First-principles data

formula  space group  method  remark  net magnetic moment [μB/atom]  measured
potassium sodium oxide KNaO  P6̄2m  PBE  -  0.00  -
CsUTeSe  R3̄m  PBE  -  0.75  -
Cs2CaEuCl6  Fm-3m  r2SCAN+rVV10  the magnetic order is undecided  0.70  -
In₄SbAs₃  Pmn2₁  r2SCAN+rVV10  -  0.00  -
barium beryllium manganese oxide Ba₃BeMn₂O₆  C2  r2SCAN  -  0.00  -
cesium iron titanium oxide Cs₂FeTiO₄  C2  r2SCAN+U  the magnetic order is undecided  0.50  -
In₂Se₂S  I4₁/amd  r2SCAN+rVV10  -  0.00  -
NaNO3  P-1  r2SCAN  -  0.00  -
strontium titanium nitride SrTiN₂  P4/nmm  PBE  -  0.00  -
NaUOsO6  P21  r2SCAN  -  0.00  -
yttrium manganese iron oxide Y₂MnFeO₆  P31m  r2SCAN+U  the magnetic order is undecided  0.03  -
KMnFeF7  Imma  r2SCAN+U  -  0.10  -
lithium manganese nickel silicide LiMnNiSi  P4/nmm  r2SCAN  -  1.02  -
half-Heusler TiRhBi  -  r2SCAN  -  0.00  -
silver telluride (Ag₂Te)  P6₃/mmc  PBE  -  0.00  -
V₂AsCl  R3̄m  r2SCAN  -  0.00  -
manganese chromium sulfide MnCrS₂  R3̄m  r2SCAN  -  0.00  -
Ni3InN  Pm-3m  r2SCAN  -  0.00  -
lithium iodide (LiI)  P3̄m1  r2SCAN+rVV10  -  0.00  -
huntite-type erbium aluminum borate  -  PBE  4f moments left out  0.00  -
potassium holmium sulfide K₃HoS₃  C2/m  r2SCAN  4f moments left out  0.00  -
Mn₃SbO₈  P4̄2₁m  r2SCAN+U  -  0.83  -
Y-Co compound YCo₂  P6₃/mmc  PBE  -  0.67  YCo2 (amorphous): saturation moment per atom = 1.07 μB (approximate, moment per Co atom)
potassium manganese gallium arsenide KMnGa₂As  P4/nmm  r2SCAN  -  0.00  -
TlVHBr₂  Pmn2₁  r2SCAN+U+rVV10  -  0.00  -
Ti-Nb compound TiNb₃  Fm3̄m  r2SCAN  -  0.33  -
Sr₂CuO₂F₂  I4/mmm  r2SCAN+rVV10  -  0.00  -
LiMg₂PS  R3m  r2SCAN  -  0.00  -
barium mercury oxide BaHgO₂  R3̄m  HSE06  -  0.00  -
neodymium tungsten nitride Nd₃W₂N₆  I4/mmm  r2SCAN  4f moments left out  0.00  -
EuGdO₂Cl  C2/m  PBE  -  0.00  -
Tl2Cu2HfSe4  C2/m  r2SCAN+rVV10  -  0.00  -